DFT results

formula; space group; system; method; volume per atom [Å³/atom]
Mg2HgZn2Se5; R3m, no. 160; +3% uniaxial strain along [11-20]; r²SCAN+SOC; 26